Calculated properties

At the DFT-r2SCAN level, Pd$_5$LaRb$_2$As$_2$ [Cmcm] shows a net spin moment of 0.00 μ_B/atom.